Simulation summary

We ran r2SCAN on an O atom (bonded to 2 Ga and 1 Zn; 2.47 Å from the defect) at an O vacancy holding one H (charge -1; as H on metal; the missing O was bonded to 2 Ga and 1 Zn; nearest metals Ga at 1.6 Å, Ga at 1.6 Å, Zn at 2.3 Å, Ga at 2.9 Å and Ga at 3.1 Å) in amorphous Ga-Zn mixed oxide with a molar Ga-to-Zn ratio of 5:1 (remark: such values missed their lab check; a learned potential made the glass; metals trap two of the electrons) and found that its quadrupole coupling C_Q of ¹⁷O is 5.65 MHz and its field-gradient asymmetry η is 0.36.
We ran r2SCAN on an O atom (neighbours Ga at 1.85 Å (which has 4 O), In at 2.19 Å (6 O), In at 2.43 Å (5 O), In at 2.50 Å (6 O); 2.85 Å from the defect) at interstitial H (charge -1; as H on metal; nearest metals In at 1.7 Å, In at 3.0 Å, Ga at 3.1 Å, Ga at 3.3 Å and Ga at 3.6 Å) in amorphous In-Ga-Zn oxide (In:Ga:Zn = 2:3:1) (remark: such values missed their lab check; a learned potential made the glass; usually not the lowest form at this charge) and found that its quadrupole coupling C_Q of ¹⁷O is 3.44 MHz and its field-gradient asymmetry η is 0.68.